Calculated properties

Within r2SCAN meta-GGA, Y₂PtCu (Pmc2₁) is found to have a mean atoms-in-molecules (AIM) charge on Y of 1.63 e, a mean atoms-in-molecules (AIM) charge on Pt of -2.10 e and a mean atoms-in-molecules (AIM) charge on Cu of -1.16 e.

Y₂AuSn (Amm2) was studied in r2SCAN meta-GGA, where its absorptive part of the interband relative permittivity at 3 eV equals 8.3 and its absorptive part of the interband relative permittivity at 5 eV equals 11.

Ba₄SeCl₆ (Imm2) was studied in r2SCAN meta-GGA, where its electronic band gap at the r2SCAN level without SOC equals 3.03 eV.

SrAg2InSe4 (I-42m) was studied in r²SCAN+rVV10, where its optical absorption per unit volume of a small spherical particle in water between 400 and 700 nm equals 6.8 μm²/μm³ and its optical absorption per unit volume of a small spherical particle in water between 700 and 1350 nm equals 5.5 μm²/μm³.

Within r2SCAN meta-GGA, HfNi₄Cu (F-43m) is found to have a density of states at the Fermi level of 0.59 per eV per atom.

C₂H₉Ag₂N₂S₃Sb (Pc) was studied in r²SCAN+rVV10, where its me* at 7° from a equals 0.46 m₀, its electron effective mass me* at 7° from the (001) normal equals 3.3 m₀ and its me* along b equals 25 m₀.

Na₂PbSnF₆ (R3) was studied in r2SCAN meta-GGA, where its number of electrons in occupied 6s states per Pb atom equals 1.8, its DOS-weighted average of E − E_VBM over occupied Pb 6s states equals -5.34 eV, its number of electrons in occupied 6p states per Pb atom equals 0.8, its DOS-weighted average of E − E_VBM over occupied Pb 6p states equals -3.48 eV, its number of electrons in occupied 5s states per Sn atom equals 1.7 and its DOS-weighted average of E − E_VBM over occupied Sn 5s states equals -2.95 eV.

Within r2SCAN meta-GGA, ScAl₂ (Cmmm) is found to have a V/N of 18.0 Å^3/atom.

KLiY₂Cl₈ (P2/m) was studied in r²SCAN+rVV10, where its V/N equals 27.4 Å^3/atom.

Ni₄Zn₃Ga₂ (C2/m) was studied in r2SCAN meta-GGA, where its real part of the relative permittivity at 633 nm equals -4.0 and its absorptive part ε2 of the complex permittivity for 633 nm light equals 12.

Ni3PdGe4 (Pm) was studied in r2SCAN meta-GGA, where its density of states at the Fermi level equals 0.30 per eV per atom.

Ca₃La₃Sn₄ (Amm2) was studied in r2SCAN meta-GGA, where its number of electrons in occupied 5p states per Sn atom equals 3.3 and its band center ε_5p − EF of occupied Sn states equals -1.73 eV.

Within r2SCAN meta-GGA, SrCa₃Zn₈ (R3m) is found to have a R(450 nm) of 73 %, a R(550 nm) of 69 %, a R(633 nm) of 82 % and a R(650 nm) of 83 %.

Within HSE06 hybrid DFT, Li₂PbMgCl₆ (R3) is found to have a calculated minimum vertical gap between the valence and conduction bands of 5.20 eV, a calculated SOC-corrected band gap of 4.54 eV and a calculated SOC-corrected minimum direct gap of 4.56 eV.

K₃Ge₂Nb₃O₁₃ (P-62m) was studied in r2SCAN meta-GGA, where its conduction-band effective mass equals 1.40 m₀.

Within HSE06 hybrid DFT, Ba₃CaSi₂ (Ibam) is found to have a calculated minimum vertical gap between the valence and conduction bands of 0.34 eV, a calculated SOC-corrected band gap of 0.34 eV and a calculated SOC-corrected minimum direct gap of 0.34 eV.

La2Rh2Si (C2/c) was studied in r2SCAN meta-GGA, where its absorptive part of the interband relative permittivity at 0.5 eV equals 48, its absorptive part of the interband relative permittivity at 0.75 eV equals 44, its absorptive part of the interband relative permittivity at 1 eV equals 39, its absorptive part of the interband relative permittivity at 1.25 eV equals 29, its absorptive part of the interband relative permittivity at 1.5 eV equals 24 and its absorptive part of the interband relative permittivity at 2 eV equals 20.

Cs2KEuCl6 (Fm-3m) was studied in r²SCAN+rVV10, where its DOS effective mass md* of the conduction band equals 4.5 m₀, its CB effective density of states at 300 K equals 2.4e+20 cm^-3, its energy difference from the first conduction band to the next with the same spin equals 4.91 eV, its energy offset to the CBM of the other spin channel equals 3.97 eV, its effective mass (holes) equals 6.2 m₀ and its density of states effective mass of holes equals 4.3 m₀.

SbAs2P (P4mm) was studied in r2SCAN meta-GGA, where its colour parameter L* equals 90, its a* equals 0.00, its CIE b* equals 2 and its CIELAB chroma C* equals 2.

Within r²SCAN+rVV10, CdSb₂ (Pna2₁) is found to have an E_above_hull of 38 meV atom⁻¹, a cohesive energy per atom of 2.32 eV/atom, a volumetric mass density of 5.58 g cm⁻³ and a DFT+SOC formation energy of -0.016 eV/atom.

Within r²SCAN shifted to the HSE06 gap, NaCd₂Zn₂As₃ (R-3m) is found to have a refractive index in the long-wavelength limit of 3.55, a high-frequency dielectric constant ε∞ of 12.6, a 589 nm refractive index of 4.30, a double refraction at long wavelengths of 0.495, a double refraction for 589 nm light of 0.154 and an E_onset (direct absorption, α = 1/μm) of 0.49 eV.

Within r²SCAN+rVV10, Nd2GeCl2 (P-3m1) is found to have a minimum neodymium–chlorine bond distance d_min of 2.90 Å and a minimum neodymium–germanium bond distance d_min of 2.97 Å.

Zr₃TaS₈ (R-3m) was studied in r²SCAN+rVV10, where its number of electrons in occupied 4d states per Zr atom equals 2.7, its number of electrons in occupied 5d states per Ta atom equals 3.6, its number of electrons in occupied 3p states per S atom equals 4.5 and its band center ε_3p − EF of occupied S states equals -3.66 eV.

Cs₂BiBr₅ (Pnma) was studied in r²SCAN+rVV10, where its effective mass of holes in the b direction equals 3.4 m₀, its hole effective mass along [001] equals 4.8 m₀ and its a-axis hole effective mass equals 38 m₀.

Within r2SCAN meta-GGA, 2H-CuInO2 (P63/mmc) is found to have a bulk modulus B of 140 GPa.

Within r2SCAN meta-GGA, HgZnS2 (P-4m2) is found to have an energy separation between the two highest valence bands of 0.00 eV.

Within r2SCAN meta-GGA, Y₄ScS₅ (I4/mmm) is found to have a calculated VBM–CBM gap of 0.00 eV.

Within HSE06 hybrid DFT, pyrochlore Tl₂Pt₂O₇ is found to have a calculated VBM–CBM gap of 1.93 eV.

Within r²SCAN+U, CaCo₂(PO₄)₂ (C2/c) is found to have a conduction-band effective mass of 19.00 m₀.

RbPbGaSe₃ (Cmcm) was studied in r²SCAN+rVV10, where its mean atoms-in-molecules (AIM) charge on Rb equals 0.82 e, its mean atoms-in-molecules (AIM) charge on Pb equals 0.97 e, its mean atoms-in-molecules (AIM) charge on Ga equals 1.00 e and its mean atoms-in-molecules (AIM) charge on Se equals -0.93 e.

Within r2SCAN meta-GGA, Ba₃Rh₇Zn₂ (R-3m) is found to have an absorptive part of the interband relative permittivity at 3 eV of 12 and an absorptive part of the interband relative permittivity at 5 eV of 6.6.

Within r2SCAN meta-GGA, Zr4GaC2As (P-6m2) is found to have a band center ε_2p − EF of occupied C states of -3.03 eV, a number of electrons in occupied 4s states per As atom of 1.5, a band center ε_4s − EF of occupied As states of -10.90 eV, a number of electrons in occupied 4p states per As atom of 3.7 and a band center ε_4p − EF of occupied As states of -2.90 eV.